Simulation summary

Crystal	Method	Remark	Result
glassy Si-C (21 at.% C, balance Si, 2.414 g/cm3)	r2SCAN+rVV10	a learned potential made the glass	harmonic lattice specific heat C_V at 500 K 0.889 kJ/(kg K); harmonic lattice specific heat C_V at 600 K 0.922 kJ/(kg K)
glassy Mo-Si (50 at.% Si, balance Mo)	r2SCAN meta-GGA	a learned potential made the glass	harmonic lattice specific heat C_V at 100 K 0.181 kJ/(kg K); harmonic lattice specific heat C_V at 150 K 0.260 kJ/(kg K); harmonic lattice specific heat C_V at 200 K 0.307 kJ/(kg K); harmonic lattice specific heat C_V at 250 K 0.335 kJ/(kg K); harmonic lattice specific heat C_V at room temperature 0.353 kJ/(kg K); harmonic lattice specific heat C_V at 400 K 0.373 kJ/(kg K)
glassy Ti0.8Pb0.2O1.8	r2SCAN+rVV10	a learned potential made the glass	harmonic lattice specific heat C_V at 500 K 0.573 kJ/(kg K); harmonic lattice specific heat C_V at 600 K 0.592 kJ/(kg K)
glassy Si0.59Ba0.28Mg0.13O1.59	r2SCAN+rVV10	a learned potential made the glass	harmonic lattice specific heat C_V at 500 K 0.639 kJ/(kg K); harmonic lattice specific heat C_V at 600 K 0.672 kJ/(kg K)
glassy hafnium yttrium strontium oxynitride (Y/(Hf+Y+Sr) = 0.12, Sr/(Hf+Y+Sr) = 0.08, N/(N+O) = 0.06)	r2SCAN+rVV10	a learned potential made the glass	harmonic lattice specific heat C_V at 500 K 0.333 kJ/(kg K); harmonic lattice specific heat C_V at 600 K 0.343 kJ/(kg K)
amorphous Sb36Ge34Te30	r2SCAN+rVV10	a learned potential made the glass	harmonic lattice specific heat C_V at 100 K 0.182 kJ/(kg K); harmonic lattice specific heat C_V at 150 K 0.207 kJ/(kg K); harmonic lattice specific heat C_V at 200 K 0.217 kJ/(kg K); harmonic lattice specific heat C_V at 250 K 0.223 kJ/(kg K); harmonic lattice specific heat C_V at room temperature 0.226 kJ/(kg K); harmonic lattice specific heat C_V at 400 K 0.229 kJ/(kg K)
amorphous In40Ga33Zn27 oxide	r2SCAN+rVV10	a learned potential made the glass	harmonic lattice specific heat C_V at 100 K 0.193 kJ/(kg K); harmonic lattice specific heat C_V at 150 K 0.277 kJ/(kg K); harmonic lattice specific heat C_V at 200 K 0.342 kJ/(kg K); harmonic lattice specific heat C_V at 250 K 0.390 kJ/(kg K); harmonic lattice specific heat C_V at room temperature 0.424 kJ/(kg K); harmonic lattice specific heat C_V at 400 K 0.467 kJ/(kg K)
glassy Ge0.22As0.41S0.37	r2SCAN+rVV10	a learned potential made the glass	harmonic lattice specific heat C_V at 500 K 0.412 kJ/(kg K); harmonic lattice specific heat C_V at 600 K 0.416 kJ/(kg K)
glassy Ta0.8Ti0.13Si0.07O2.4	r2SCAN+rVV10	a learned potential made the glass	harmonic lattice specific heat C_V at 500 K 0.386 kJ/(kg K); harmonic lattice specific heat C_V at 600 K 0.401 kJ/(kg K)
glassy silicon boron magnesium aluminum oxynitride (B/(Si+B+Mg+Al) = 0.22, Mg/(Si+B+Mg+Al) = 0.18, Al/(Si+B+Mg+Al) = 0.1, N/(N+O) = 0.2)	r2SCAN+rVV10	a learned potential made the glass	harmonic lattice specific heat C_V at 500 K 1.04 kJ/(kg K); harmonic lattice specific heat C_V at 600 K 1.11 kJ/(kg K)
glassy Al0.46Pb0.23Ge0.16Zr0.15O1.54	r2SCAN+rVV10	a learned potential made the glass	harmonic lattice specific heat C_V at 500 K 0.501 kJ/(kg K); harmonic lattice specific heat C_V at 600 K 0.521 kJ/(kg K)
glassy Al0.8Zr0.2O1.6	r2SCAN+rVV10	a learned potential made the glass	harmonic lattice specific heat C_V at 500 K 0.838 kJ/(kg K); harmonic lattice specific heat C_V at 600 K 0.879 kJ/(kg K)
glassy W0.36Nb0.31Ta0.28Pb0.05O2.6	r2SCAN+rVV10	a learned potential made the glass; the cells have voids	harmonic lattice specific heat C_V at 100 K 0.152 kJ/(kg K); harmonic lattice specific heat C_V at 150 K 0.217 kJ/(kg K); harmonic lattice specific heat C_V at 200 K 0.267 kJ/(kg K); harmonic lattice specific heat C_V at 250 K 0.305 kJ/(kg K); harmonic lattice specific heat C_V at room temperature 0.334 kJ/(kg K); harmonic lattice specific heat C_V at 400 K 0.373 kJ/(kg K)
glassy aluminum magnesium silicon boron oxynitride (Mg/(Al+Mg+Si+B) = 0.23, Si/(Al+Mg+Si+B) = 0.18, B/(Al+Mg+Si+B) = 0.16, N/(N+O) = 0.47)	r2SCAN+rVV10	a learned potential made the glass	harmonic lattice specific heat C_V at 500 K 1.05 kJ/(kg K); harmonic lattice specific heat C_V at 600 K 1.11 kJ/(kg K)
glassy silicon-hydrogen (71 at.% Si and 29 at.% H, 2.056 g/cm3)	r2SCAN+rVV10	a learned potential made the glass	harmonic lattice specific heat C_V at 500 K 0.999 kJ/(kg K); harmonic lattice specific heat C_V at 600 K 1.04 kJ/(kg K)
glassy PbO–Bi2O3–Al2O3–SiO2 (22.8 mol% PbO, 5.8 mol% Bi2O3, 13 mol% Al2O3, 58.5 mol% SiO2)	r2SCAN+rVV10	a learned potential made the glass	harmonic lattice specific heat C_V at 100 K 0.182 kJ/(kg K); harmonic lattice specific heat C_V at 150 K 0.259 kJ/(kg K); harmonic lattice specific heat C_V at 200 K 0.323 kJ/(kg K); harmonic lattice specific heat C_V at 250 K 0.374 kJ/(kg K); harmonic lattice specific heat C_V at room temperature 0.417 kJ/(kg K); harmonic lattice specific heat C_V at 400 K 0.478 kJ/(kg K)
glassy Zn0.55Al0.26In0.13Si0.06O1.26	r2SCAN+rVV10	a learned potential made the glass	harmonic lattice specific heat C_V at 500 K 0.623 kJ/(kg K); harmonic lattice specific heat C_V at 600 K 0.646 kJ/(kg K)
amorphous Ti90Si10 oxide	r2SCAN+rVV10	a learned potential made the glass	harmonic lattice specific heat C_V at 100 K 0.242 kJ/(kg K); harmonic lattice specific heat C_V at 150 K 0.395 kJ/(kg K); harmonic lattice specific heat C_V at 200 K 0.519 kJ/(kg K); harmonic lattice specific heat C_V at 250 K 0.613 kJ/(kg K); harmonic lattice specific heat C_V at room temperature 0.684 kJ/(kg K); harmonic lattice specific heat C_V at 400 K 0.778 kJ/(kg K)
glassy Ni-B-Mo (40 at.% B and 10 at.% Mo, balance Ni)	r2SCAN meta-GGA	a learned potential made the glass	harmonic lattice specific heat C_V at 500 K 0.526 kJ/(kg K); harmonic lattice specific heat C_V at 600 K 0.540 kJ/(kg K)
glassy Si-N (34 at.% N, balance Si, 2.551 g/cm3)	r2SCAN+rVV10	a learned potential made the glass	harmonic lattice specific heat C_V at 500 K 0.901 kJ/(kg K); harmonic lattice specific heat C_V at 600 K 0.945 kJ/(kg K)
glassy Si0.11C0.69N0.13O0.07 (3.003 g/cm3)	r2SCAN+rVV10	a learned potential made the glass; the glass is under strong stress; the alloy has partly unmixed	harmonic lattice specific heat C_V at 100 K 0.123 kJ/(kg K); harmonic lattice specific heat C_V at 150 K 0.262 kJ/(kg K); harmonic lattice specific heat C_V at 200 K 0.414 kJ/(kg K); harmonic lattice specific heat C_V at 250 K 0.563 kJ/(kg K); harmonic lattice specific heat C_V at room temperature 0.703 kJ/(kg K); harmonic lattice specific heat C_V at 400 K 0.941 kJ/(kg K)
glassy Ga0.16Ge0.45Se0.39	r2SCAN+rVV10	a learned potential made the glass	harmonic lattice specific heat C_V at 100 K 0.223 kJ/(kg K); harmonic lattice specific heat C_V at 150 K 0.272 kJ/(kg K); harmonic lattice specific heat C_V at 200 K 0.296 kJ/(kg K); harmonic lattice specific heat C_V at 250 K 0.309 kJ/(kg K); harmonic lattice specific heat C_V at room temperature 0.316 kJ/(kg K); harmonic lattice specific heat C_V at 400 K 0.324 kJ/(kg K)
glassy Ge0.34Sb0.19Te0.47	r2SCAN+rVV10	a learned potential made the glass	harmonic lattice specific heat C_V at 100 K 0.184 kJ/(kg K); harmonic lattice specific heat C_V at 150 K 0.207 kJ/(kg K); harmonic lattice specific heat C_V at 200 K 0.217 kJ/(kg K); harmonic lattice specific heat C_V at 250 K 0.222 kJ/(kg K); harmonic lattice specific heat C_V at room temperature 0.225 kJ/(kg K); harmonic lattice specific heat C_V at 400 K 0.227 kJ/(kg K)
amorphous Zr39Cu33Ti28	r2SCAN meta-GGA	a learned potential made the glass; some cells are partly ordered	harmonic lattice specific heat C_V at 500 K 0.350 kJ/(kg K); harmonic lattice specific heat C_V at 600 K 0.352 kJ/(kg K)
glassy Ta0.58Nb0.28Hf0.14O2.43	r2SCAN+rVV10	a learned potential made the glass	harmonic lattice specific heat C_V at 100 K 0.140 kJ/(kg K); harmonic lattice specific heat C_V at 150 K 0.206 kJ/(kg K); harmonic lattice specific heat C_V at 200 K 0.257 kJ/(kg K); harmonic lattice specific heat C_V at 250 K 0.296 kJ/(kg K); harmonic lattice specific heat C_V at room temperature 0.325 kJ/(kg K); harmonic lattice specific heat C_V at 400 K 0.364 kJ/(kg K)
glassy hafnium lutetium aluminum oxynitride (Lu/(Hf+Lu+Al) = 0.12, Al/(Hf+Lu+Al) = 0.05, N/(N+O) = 0.5)	r2SCAN+rVV10	a learned potential made the glass	harmonic lattice specific heat C_V at 100 K 0.111 kJ/(kg K); harmonic lattice specific heat C_V at 150 K 0.158 kJ/(kg K); harmonic lattice specific heat C_V at 200 K 0.196 kJ/(kg K); harmonic lattice specific heat C_V at 250 K 0.225 kJ/(kg K); harmonic lattice specific heat C_V at room temperature 0.247 kJ/(kg K); harmonic lattice specific heat C_V at 400 K 0.275 kJ/(kg K)
glassy Si0.62N0.07O0.07H0.24 (2.115 g/cm3)	r2SCAN+rVV10	a learned potential made the glass; the alloy has partly unmixed	harmonic lattice specific heat C_V at 500 K 1.00 kJ/(kg K); harmonic lattice specific heat C_V at 600 K 1.05 kJ/(kg K)
glassy In0.79Zn0.11Al0.1O1.45	r2SCAN+rVV10	a learned potential made the glass	harmonic lattice specific heat C_V at 500 K 0.447 kJ/(kg K); harmonic lattice specific heat C_V at 600 K 0.460 kJ/(kg K)
amorphous Co77Ta16B7	r2SCAN meta-GGA	a learned potential made the glass	harmonic lattice specific heat C_V at 100 K 0.181 kJ/(kg K); harmonic lattice specific heat C_V at 150 K 0.240 kJ/(kg K); harmonic lattice specific heat C_V at 200 K 0.272 kJ/(kg K); harmonic lattice specific heat C_V at 250 K 0.290 kJ/(kg K); harmonic lattice specific heat C_V at room temperature 0.301 kJ/(kg K); harmonic lattice specific heat C_V at 400 K 0.314 kJ/(kg K)
glassy Hf0.51Al0.29Ta0.2O1.96	r2SCAN+rVV10	a learned potential made the glass	harmonic lattice specific heat C_V at 100 K 0.128 kJ/(kg K); harmonic lattice specific heat C_V at 150 K 0.194 kJ/(kg K); harmonic lattice specific heat C_V at 200 K 0.248 kJ/(kg K); harmonic lattice specific heat C_V at 250 K 0.289 kJ/(kg K); harmonic lattice specific heat C_V at room temperature 0.321 kJ/(kg K); harmonic lattice specific heat C_V at 400 K 0.362 kJ/(kg K)
amorphous Zr79Ba21 oxide	r2SCAN+rVV10	a learned potential made the glass	harmonic lattice specific heat C_V at 500 K 0.486 kJ/(kg K); harmonic lattice specific heat C_V at 600 K 0.500 kJ/(kg K)
glassy Si0.67B0.19Al0.14O1.84	r2SCAN+rVV10	a learned potential made the glass; the cells have voids	harmonic lattice specific heat C_V at 100 K 0.277 kJ/(kg K); harmonic lattice specific heat C_V at 150 K 0.430 kJ/(kg K); harmonic lattice specific heat C_V at 200 K 0.561 kJ/(kg K); harmonic lattice specific heat C_V at 250 K 0.672 kJ/(kg K); harmonic lattice specific heat C_V at room temperature 0.765 kJ/(kg K); harmonic lattice specific heat C_V at 400 K 0.911 kJ/(kg K)